Calculated properties

compound  symmetry  theory  average bond length from Ta to its 12 closest atoms [Å]
Ta3Co8Al  C2/m  PBE  2.616